BaPdSiGe2 (100) surface (I4mm), d_slab = 6.8 Å | r²SCAN+SOC (remark: doubtful) | density of states within about 0.2 eV of the Fermi level: 0.453 states/eV per atom
MgSnBi2 (I-42d), Pb substituting for Sn, 10% Pb | TPSSh (remark: doubtful) | calculated widest gap near the Fermi level: 0.279 eV | calculated gap between filled and empty levels: 0.279 eV
KNaHg2Br6 (potassium sodium mercury bromide) (R-3) | GGA-PBEsol | volume: 35 Å³ per atom
Pd3In intermetallic (P63/mmc), (0001)-oriented surface, d_slab = 20.4 Å | MS-PBEl (remark: doubtful: it includes the strain energy of another functional's geometry) | surface energy: 1.2 J/m²
Rb5AgO2Te (P4/mmm), neutral oxygen vacancy, calculated in a cell of 36 atoms | HSE | calculated gap between filled and empty levels: 1.172 eV
SrPdSi (strontium palladium silicide) (P213), (001)-oriented surface, d_slab = 9.7 Å | r²SCAN+rVV10 | density of states within about 0.2 eV of the Fermi level: 0.566 states/eV per atom
TaPt3Ni intermetallic (C2/c), (001)-oriented surface, d_slab = 4.4 Å | HSE12s (remark: doubtful: it includes the strain energy of another functional's geometry) | surface energy: 2.0 J/m²
Rh2Co intermetallic, film with its surfaces parallel to the (0001) planes, ~13 Å thick ({111} of the parent cubic lattice), outermost Rh replaced by Ir | r²SCAN | density of states within about 0.2 eV of the Fermi level: 0.996 states/eV per atom | spin polarisation near the Fermi level: -15.18 % | largest spin moment on one atom: 2.059 μB
CuPtSb (copper platinum antimonide) (F-43m) | HSE | density of states within about 0.4 eV of the Fermi level: 0.387 states/eV per atom
In5AlAs2Sb4 (Pmm2), neutral In vacancy (site 5 of 5), 24-atom cell | r²SCAN | density of states within about 0.4 eV of the Fermi level: 0.352 states/eV per atom
CoPt3 intermetallic (P4/mmm), (110)-oriented surface, d_slab = 7.7 Å | mTASK (remark: doubtful) | density of states within about 0.2 eV of the Fermi level: 0.811 states/eV per atom
BaSbAs (010) surface (P21/m), d_slab = 8.5 Å | GGA-PBEsol (remark: doubtful) | density of states within about 0.2 eV of the Fermi level: 0.467 states/eV per atom